Calculated properties

Crystal & System & Theory & d(H–O) at the TS (bond formed) [Å] & d(Hf–O) at the TS (bond cleaved) [Å] & Lower bound on the size of the imaginary frequency along the reaction coordinate at the TS [cm^-1] \\
\hline
SiO2(101) surface (α-cristobalite) bearing 4.9 OH/nm² as single silanols & reaction O-Hf(OMe)3* + H → O-Hf(OMe)2* + MeOH (ligand's removal by a hydrogen atom; following O-H* + Hf(OMe)4 → O-Hf(OMe)3* + MeOH; the grafted Hf is bonded to one O and one OH of the surface), 1.63 nm² cell & r²SCAN+rVV10 & 1.24 & 2.12 & 918 \\